Nb(110) on Al2O3(100) (β-gallia structure) / r²SCAN+rVV10 with HSE06 band edges / electron barrier: 2.00 eV
film of HfIr$_{3}$(111) [Pm-3m] on BaAgSb(0001) [P6$_{3}$/mmc] / r²SCAN+rVV10 with HSE06 band edges (remark: this method failed a lab check: a barrier's change between two metals on one substrate) / electron barrier: 0.822 eV / hole barrier: -0.467 eV
film of AuZn(110) [Pm-3m] on InGaP$_{2}$(112) [P-4m2] [zincblende (110)] / r²SCAN+rVV10 with HSE06 band edges (remark: this method failed a lab check: a barrier's change between two metals on one substrate) / electron barrier: 0.917 eV / hole barrier: 0.863 eV
film of LaPt$_{2}$(100) [Fd-3m] on InP(100) [F-43m] / r²SCAN+rVV10 with HSE06 band edges (remark: this method failed a lab check: a barrier's change between two metals on one substrate) / electron barrier: 0.296 eV / hole barrier: 1.09 eV
film of TaC(100) [Fm-3m] on SrSnO$_{3}$(001) [Pnma] / r²SCAN+rVV10 with HSE06 band edges (remark: this method failed a lab check: a barrier's change between two metals on one substrate) / electron barrier: 0.145 eV / hole barrier: 3.43 eV
Fm-3m LaTe(100) on Cmme Pb2OClF(010) / r²SCAN+rVV10 with HSE06 band edges (remark: this method failed a lab check: a barrier's change between two metals on one substrate) / electron barrier: -0.133 eV / hole barrier: 3.47 eV
film of SrMg(110) [Pm-3m] on SnS(100) [Pnma] / r²SCAN+rVV10 with HSE06 band edges (remark: this method failed a lab check: a barrier's change between two metals on one substrate) / electron barrier: 0.308 eV / hole barrier: 0.921 eV
film of NbRh$_{3}$(100) [Pm-3m] on CaZnF$_{4}$(001) [I4$_{1}$/a] / r²SCAN+rVV10 with HSE06 band edges (remark: this method failed a lab check: a barrier's change between two metals on one substrate) / electron barrier: 2.85 eV / hole barrier: 4.97 eV